First-principles data

monoclinic Sn₂GeSi₃N₈ (Pm, no. 6) by PET-OMAD-S (machine-learned potential) → elastic Debye temperature θ_D 537.3 K
monoclinic MgAlSe₂I (P2/m, no. 10) by PBE+D3(BJ) → elastic Debye temperature θ_D 215.1 K
cubic Ba₂AlTaO₆ (Fm-3m, no. 225) by r2SCAN → elastic Debye temperature θ_D 527.7 K
monoclinic OsRuAs₄ (P2/m, no. 10) by PBE → elastic Debye temperature θ_D 439.3 K
RhCd2 (P4/mmm) by PBEsol → elastic Debye temperature θ_D 278.1 K
PdAu3 (P-6m2) by PBEsol → elastic Debye temperature θ_D 191.9 K
monoclinic SnGe₂Si₃N₈ (C2, no. 5) by PET-OMat-S (machine-learned potential) → elastic Debye temperature θ_D 688.4 K
GeSi5N8 (Pm) by PET-OMat-S+D3(BJ) (machine-learned potential) → elastic Debye temperature θ_D 825.3 K